{"compound": "ScPtIn2", "space_group": "C2/m, #12", "system": "neutral O in an interstitial position, 32-atom cell, from the pure elements", "method": "WC", "remark": "doubtful: it includes the strain energy of another functional's geometry", "formation energy [eV]": -2.40}
{"compound": "ScNiCu", "space_group": "I4mm, #107", "system": "(110) face, 9.0 Å film", "method": "DFT (r2SCAN)", "mean distance to the nearest neighbour [Å]": 2.470, "distance between the film's outermost nuclei [Å]": 7.087, "shortest distance between two atoms [Å]": 2.400}